PBEsol run on BaTeSe(010) slab (Imm2), 11.0 Å film finished: density of states within about 0.2 eV of the Fermi level = 0.398 states/eV per atom